DFT results

rhombohedral C$_{2}$H$_{2}$B$_{3}$N$_{3}$ [R3m] | r2SCAN+rVV10 | bulk modulus: 125 GPa
K2In2As3 [C2/m] | DFT-r2SCAN | formation energy: -0.48 eV per atom